Calculated properties

Compound, Case, Functional, Remark, Result
Cl_O in amorphous In-Zn oxide (In:Zn = 2:1), "per-site values, averaged", DFT-r2SCAN, a learned potential made the glass; not checked against measurements; only 4 of 8 sites gave a value; a lower hop is often missed; one hop doesn't show how mobile it is; the sites that gave a value needn't be typical, "lowest Cl hopping barrier, q = +1 1.55 eV"
an O vacancy holding two H in amorphous In-Ga-Zn oxide (In:Ga:Zn = 3:1:2), mean over sites, HISS, a learned potential made the glass; not checked against measurements, "lowest barrier for a single H hop between metal atoms, charge state 0 0.60 eV"
O₂ as a molecular interstitial in an amorphous Ga₂O₃ matrix, mean over near-void sites, DD-PBE0, a learned potential made the glass; not checked against measurements; only 4 of 8 sites gave a value; it may sooner change its charge at most sites; a lower hop is often missed; one hop doesn't show how mobile it is; the sites that gave a value needn't be typical, lowest single-hop migration barrier of O₂ in charge state 0 2.85 eV
interstitial H in amorphous Sn-Zn oxide (Sn:Zn = 2:1), mean over sites, DFT-r2SCAN, a learned potential made the glass; not checked against measurements, "smallest single-jump barrier for the proton to move to another O, charge +1 0.60 eV"
(N₂)_i in a-InZnO (In:Zn = 5:1), mean over near-void sites, DFT-HSE06, a learned potential made the glass; not checked against measurements; a lower hop is often missed; one hop doesn't show how mobile it is, lowest single-hop migration barrier of N₂ in charge state 0 1.76 eV
(O₂)_i in a-GaZnO (Ga:Zn = 1:2), mean over near-void sites, DD-PBE0, a learned potential made the glass; not checked against measurements; it may sooner change its charge at most sites; a lower hop is often missed; one hop doesn't show how mobile it is; the sites that gave a value needn't be typical, lowest single-hop migration barrier of O₂ in charge state 0 1.54 eV
interstitial H in amorphous In-Sn oxide (In:Sn = 5:1), mean over sites, DFT-r2SCAN, a learned potential made the glass; not checked against measurements, "smallest single-jump barrier for the proton to move to another O, charge +1 0.61 eV"
"hydrogen interstitial defect in a-In-W-O, In/W = 5/1", "per-site values, averaged", DFT-r2SCAN, a learned potential made the glass; not checked against measurements; in r2SCAN it would probably ionise first at some sites, "lowest saddle-point energy relative to the metal-bound H state for a single hop to a hydroxyl, q = -1 1.00 eV; lowest barrier for a single H hop between metal atoms, charge state -1 0.65 eV"
"oxygen interstitial defect in a-In-Ga-O, In/Ga = 2/1", "per-site values, averaged", HSE06 (relaxed in HSE06), a learned potential made the glass; not checked against measurements; it may sooner change its charge at some sites; a lower hop is often missed, "lowest single-hop barrier (charge -2, the spare oxide ion moves on) 0.81 eV"
oxygen vacancy (V_O) in amorphous indium tin zinc oxide with In:Sn:Zn = 3:1:2, "O site with 2 In + 1 Sn neighbours, averaged over 3 sites", DFT-HSE06, a learned potential made the glass; not checked against measurements, "E_m,min for one vacancy hop, q = +2 0.54 eV"
O vacancy holding one H in amorphous In-Ge oxide (In:Ge = 5:1), "per-site values, averaged", DFT-r2SCAN, a learned potential made the glass; not checked against measurements; in r2SCAN it would probably ionise first at some sites, "lowest barrier for a single H hop between metal atoms, charge state +1 1.44 eV; lowest saddle-point energy relative to the metal-bound H state for a single hop to a hydroxyl, q = +1 1.05 eV"
H at an interstitial site in amorphous Al-Sn-Zn oxide (Al:Sn:Zn = 1:2:4 at. ratio), "per-site values, averaged", DFT-HSE06, a learned potential made the glass; not checked against measurements, "smallest single-jump barrier for the proton to move to another O, charge +1 0.63 eV"
F_O in amorphous Ga-Zn oxide (Ga:Zn = 1:5), "per-site values, averaged", DD-PBE0, a learned potential made the glass; not checked against measurements; a lower hop is often missed; one hop doesn't show how mobile it is, "lowest F hopping barrier, q = +1 1.40 eV"
O vacancy occupied by one H in amorphous indium–gallium–tin–zinc oxide with In:Ga:Sn:Zn = 2:1:1:2, "per-site values, averaged", DD-PBE0, a learned potential made the glass; not checked against measurements, "lowest barrier for a single H hop between metal atoms, charge state +1 1.52 eV"
O vacancy in amorphous In–Y–O with a cation ratio In:Y of 5:1, "3-site average, local environment of the O site: 4 In", DFT-HSE06, a learned potential made the glass; not checked against measurements, "E_m,min for one vacancy hop, q = +2 0.55 eV"
interstitial molecular O₂ in low-density amorphous InGaZnO₄ (ρ = 5.24 g/cm³), mean over near-void sites, DFT-r2SCAN, a learned potential made the glass; not checked against measurements; only 4 of 8 sites gave a value; it may sooner change its charge at most sites; a lower hop is often missed; one hop doesn't show how mobile it is; the sites that gave a value needn't be typical, lowest single-hop migration barrier of O₂ in charge state 0 1.74 eV